Simulation summary

[DFT-LDA] rock-salt rubidium hydride [Fm-3m]: average electron effective mass = 0.43 m_0
[mBJ] LiN3 [R-3m]: average electron effective mass = 2.53 m_0
[GGA-PBEsol] cubic barium fluoride [Fm-3m]: average electron effective mass = 0.48 m_0
[GGA-PBEsol] cubic BAs [F-43m], -1.2% biaxial strain in the (001) plane: average electron effective mass = 0.29 m_0
[r²SCAN] Ca₂MgWO₆ (calcium magnesium tungstate) [Fm-3m] (remark: doubtful): average electron effective mass = 1.12 m_0
[DFT-LDA] MgCd2Te3 [P3m1]: average electron effective mass = 0.09 m_0
[GGA-PBE] TiSiC₂ [P3m1] (remark: doubtful): average electron effective mass = 0.31 m_0
[PBEsol+D3(BJ)] InP (indium phosphide), at 4 GPa: average electron effective mass = 0.08 m_0 [lab value: InP (F-43m) at ambient pressure: electron mass = 0.08 m_e (300 K)]
[PBE+D3] zinc-blende GaP [F-43m], at 0.5 GPa (remark: doubtful): average electron effective mass = 0.32 m_0 [lab value: GaP (F-43m): electron mass = 0.25 m_e (n-type, cyclotron mass, B along [100], pulsed-field cyclotron resonance)]
[mBJ] CdCS₃ [R-3c]: average electron effective mass = 0.67 m_0
[PBE+D3] sphalerite (zinc sulfide), +2% uniaxial strain along [110]: average electron effective mass = 0.18 m_0 [lab value: unstrained ZnS (zincblende, F-43m): electron mass = 0.34 m_e (average mass at zone centre)]
[GGA-PBEsol] YGaN₂ [P3m1], -1.5% biaxial strain in the (11-20) plane: average electron effective mass = 0.14 m_0
[r²SCAN] InYNAs [P3m1]: average electron effective mass = 0.19 m_0
[AM05] antifluorite lithium selenide: average electron effective mass = 0.38 m_0
[GGA-PBEsol] BAlP2 [P3m1] (remark: doubtful: the gap is so narrow that the bands may be inverted): average electron effective mass = 0.28 m_0
[GGA-PBEsol] antifluorite lithium oxide, at 10 GPa: average electron effective mass = 0.49 m_0
[GGA-PBE] MgZnSe₂ [P3m1]: average electron effective mass = 0.13 m_0
[PBE+D3] K₃Sb (potassium antimonide) [P6₃/mmc]: average electron effective mass = 0.12 m_0
[WC] CsAu (cesium auride) [Pm-3m], +2.4% biaxial strain in the (110) plane (remark: doubtful): average electron effective mass = 0.22 m_0
[MS2] cristobalite-type boron arsenate [I-4], at 9 GPa: average electron effective mass = 0.61 m_0
[GGA-PBEsol] Na₈SO₃ [Pm-3m]: average electron effective mass = 0.31 m_0
[GGA-PBE] rock-salt lead selenide, +0.75% biaxial strain in the (001) plane: average electron effective mass = 0.12 m_0 [lab value: unstrained PbSe (Fm-3m): electron mass = 0.07 m_e (300 K)]
[PBEsol+SOC] tetragonal germanium disulfide [I-42d]: average electron effective mass = 0.77 m_0
[PBEsol+D3(BJ)] B₄SbP₃ [P-43m]: average electron effective mass = 0.29 m_0
[GGA-PBEsol] CdTe (cadmium telluride), -1.5% uniaxial strain along [001]: average electron effective mass = 0.05 m_0 [lab value: unstrained CdTe (zincblende, F-43m): electron mass = 0.1 m_e (300 K)]
[PBEsol+D3(BJ)] GaAlSb2 [P-4m2]: average electron effective mass = 0.12 m_0
[GLLB-SC] akimotoite (magnesium metasilicate), at 6 GPa: average electron effective mass = 0.45 m_0
[GGA-PBEsol] GaAl2As3 [I-4m2]: average electron effective mass = 0.09 m_0
[GGA-PBEsol] InAl₂P₂As [I-4m2], on the lattice of InAl2P2Sb: average electron effective mass = 0.09 m_0
[GGA-PBEsol] C [Fd-3m], -0.8% biaxial strain in the (001) plane: average electron effective mass = 0.39 m_0 [lab value: unstrained C (diamond, Fd-3m): electron mass = 0.386 m_e (single crystal, conductivity, time-resolved cyclotron resonance)]
[AM05] HfSnS4 [I-4]: average electron effective mass = 0.61 m_0
[RPBE] InAlN2 [P3m1]: average electron effective mass = 0.15 m_0